Computed values

At the hybrid DFT (HSE06) level, stannite-type CuZn<sub>2</sub>GaS<sub>4</sub> shows a highest principal lattice thermal conductivity at 300 K from the Peierls–Boltzmann equation with the HSE06 hybrid functional of 15.34 W m⁻¹ K⁻¹.

At the DFT (r2SCAN) level, monoclinic PrP<sub>5</sub> (P2<sub>1</sub>/m) shows an elastic shear modulus of 37 GPa and an elastic modulus of 92 GPa.

At the DFT (r2SCAN) level, tetragonal TlAlTe<sub>2</sub> (I4/mcm) shows an optical dielectric constant calculated with r2SCAN of 9.74.

According to r2SCAN+rVV10, orthorhombic Si<sub>2</sub>Se<sub>3</sub> (Pnma) has an elastic shear modulus of 17 GPa and an elastic modulus of 42 GPa.

According to DFT (r2SCAN), the (041) surface of Ca2Au3Ga2 (Cmcm) has a vacuum work function of 3.29 eV.

At the an optimally tuned hybrid (PBE-based, with a spin-orbit correction) level, PbAl2O(BO3)2 (R32) shows an excess of the minimum direct energy gap over E<sub>g</sub> as predicted by the optimally tuned hybrid of 0.16 eV.

According to r2SCAN+U, trigonal BiCoTeO<sub>6</sub> (P-31c) (remark: without LO-TO splitting) has a top zone-centre optical mode of 713 cm⁻¹.

According to Boltzmann equation in r2SCAN+rVV10, with As's mass set to 121.8, Bi3AsTe6 (R3m) (temperature: 300, mass of: As, mass: 121.8) (remark: relaxed again to a volume 8% larger than its try's) has a mean phonon Γ/ω at 300 K (r2SCAN BTE, atomic mass of one species altered) of 21.2 %.